When tetragonal ordered Cd2As0.5P0.5At (I-4) is calculated with rev-vdW-DF2 (remark: doubtful: it includes the strain energy of another functional's geometry), the energy of mixing from Cd2PAt and Cd2AsAt in the I-42d structure is 0.810 meV/atom.